rhombohedral Co3 Ir3 Ti2 (R-3m), m/n superlattice, m = 1, n = 1
functional: LDA
calculated band gap Eg: 0.00 eV

tetragonal Ag1 As2 Ga3 Se2 (P-4m2)
functional: ωB97X
calculated band gap Eg: 5.26 eV

Bi2O3 (P-3m1)
functional: LDA
calculated band gap Eg: 1.10 eV
measured: Bi2O3 (P21/c): band gap 2.9 eV

monoclinic Br2 Cl2 Ti1 (P2/c)
functional: r2SCAN+D3(BJ)
calculated band gap Eg: 2.12 eV

monoclinic Hf1 S1 Se2 Ta1 Te1 (Pm), m/n superlattice, m = 1, n = 1
functional: HSE06
calculated band gap Eg: 0.00 eV

trigonal Ag2 Ba2 Bi1 Sb1 (P-3m1), m/n superlattice, m = 2, n = 2
functional: PBE0
remark: doubtful: the k-mesh, or the interpolation on it, may be too coarse
calculated band gap Eg: 1.13 eV

Zr2Co2Ni (Immm)
functional: r2SCAN+rVV10
calculated band gap Eg: 0.00 eV

Ba2Sr2Pt2AuZn (P-6m2), 2 + 2 superlattice
functional: PBEsol
calculated band gap Eg: 0.00 eV

trigonal Be1 Ca2 H2 Mg1 Sb2 (P3m1), m/n superlattice, m = 1, n = 1
functional: CAM-B3LYP
calculated band gap Eg: 4.16 eV

monoclinic Cd2 S1 Se4 Te1 (C2/m), m/n superlattice, m = 2, n = 2
functional: HSE06
calculated band gap Eg: 0.00 eV

cubic Ag4 Fe1 Hf1 (F-43m)
functional: PBEsol+DMFT
calculated band gap Eg: 0.00 eV

hexagonal C1 Hf1 S1 Zr1 (P-6m2)
functional: HSE06
calculated band gap Eg: 0.00 eV

hexagonal Bi1 Hg1 Sr1 (P6_3mc)
functional: HSE06
remark: doubtful
calculated band gap Eg: 0.00 eV

monoclinic Ba1 Ni2 Sn2 Sr1 (Cm), m/n superlattice, m = 1, n = 1
functional: OFR2
calculated band gap Eg: 0.00 eV

orthorhombic Ca1 Cu2 Ge4 La1 (Amm2)
functional: PBEsol
calculated band gap Eg: 0.00 eV

GdZn2SiGe (P4/mmm), 1 + 1 superlattice
functional: PBEsol
calculated band gap Eg: 0.00 eV

Cr4Ga (I4/m)
functional: r2SCAN
calculated band gap Eg: 0.00 eV

HfFeZn4 (F-43m)
functional: HISS
remark: doubtful: the gap is so narrow that the bands may be crossed or inverted
calculated band gap Eg: 0.04 eV

orthorhombic Co1 Ge1 Si1 V1 (Pmm2), m/n superlattice, m = 1, n = 1
functional: PBEsol
calculated band gap Eg: 0.00 eV

orthorhombic Ge1 Mg2 O6 Ti1 (Amm2), m/n superlattice, m = 2, n = 2
functional: HSE06
calculated band gap Eg: 3.81 eV

orthorhombic Cu1 Mn1 (Pmma), m/n superlattice, m = 2, n = 2
functional: OFR2
calculated band gap Eg: 0.00 eV

tetragonal Cu1 Hf1 Sc2 (P4/mmm)
functional: HSE06
calculated band gap Eg: 0.00 eV

CsAuHgSe2 (Cmme)
functional: PBE0
calculated band gap Eg: 2.71 eV

cubic ordered PtIn1.5Ga0.5 (Pn-3m)
functional: r2SCAN
calculated band gap Eg: 0.00 eV